DFT results

Q: What does ωB97M-V/SMD//B3LYP-D4 give for the aqueous cleavage of the In-As bond of In(OH)2(H2O)-AsH2 (a cluster model of InAs) by H2SO4 (3 further explicit waters, etchant at 1 mol/L, its parts already together, a path on which the metal first binds the new group) (remark: this method missed its lab check; includes the metal's uptake of water; the metal may hold too few waters)?
A: The ΔG(separated reactants → In-As cleavage TS3) at 25 °C is -33.4 kJ/mol and the ΔG of the product complex vs. separated reactants (25 °C) is -63.4 kJ/mol.